Calculated properties

Within r²SCAN+D3(BJ), a Sb<sub>Se</sub> center in AgSe<sub>2</sub>NbO<sub>7</sub> (Cmcm) (on 1 of 8 sublattice sites) is found to have a lattice constant a of 10.80 Å, a lattice constant b of 7.763 Å, a lattice constant c of 7.298 Å, a mean distance from the doped site to its 3 nearest neighbours of 1.994 Å and a change in volume per atom of 0.514 %.
Within r²SCAN, a Na<sub>Cu</sub> center in rhombohedral perovskite LaCuO<sub>3</sub> (on 1 of 8 sublattice sites) is found to have a lattice constant a of 5.519 Å, a lattice constant c of 13.21 Å, a mean distance from the doped site to its 6 nearest neighbours of 2.118 Å and a change in volume per atom of 1.466 %.
Within r²SCAN, CrIr<sub>2</sub>Rh (Amm2) is found to have a lattice constant a of 4.308 Å, a lattice constant b of 5.408 Å and a lattice constant c of 9.384 Å.
Within r²SCAN, AuCuIn (I4mm) is found to have a lattice constant a of 3.464 Å, a lattice constant c of 8.539 Å, a density of 12.17 g/cm³, a mean distance to the nearest neighbour of 2.773 Å and a shortest distance between two atoms of 2.766 Å.
A Mn<sub>Mo</sub> center in A15 Mo<sub>3</sub>Pt (on 1 of 24 sublattice sites) was studied in r²SCAN, where its lattice constant a equals 4.980 Å, its mean distance from the doped site to its 14 nearest neighbours equals 2.883 Å and its change in volume per atom equals -0.289 %.
LiNbIrAl (F-43m) was studied in r²SCAN, where its lattice constant a equals 6.139 Å.
NaPoSe2 (I41/amd) was studied in r²SCAN, where its lattice constant a equals 6.034 Å, its lattice constant c equals 11.90 Å, its density equals 5.974 g/cm³, its mean distance to the nearest neighbour equals 2.902 Å and its shortest distance between two atoms equals 2.863 Å.
Within PBEsol, a Zn<sub>Co</sub> center (next to 8 Co and 4 Pd) in Co<sub>5</sub>Pd<sub>3</sub> (I4/mmm) (on 1 of 20 sublattice sites) is found to have a lattice constant a of 5.177 Å, a lattice constant c of 7.323 Å, a mean distance from the doped site to its 12 nearest neighbours of 2.648 Å and a change in volume per atom of 0.666 %.